DFT results

Q: What does vdW-DF3-opt2 give for In4Al2N5Sb in P3m1, No. 156?
A: The E_f is -0.4 eV per atom.

Task: estimate the r²SCAN result for Ir4PdNi in Amm2, No. 38.
Answer: E_f 0.1 eV per atom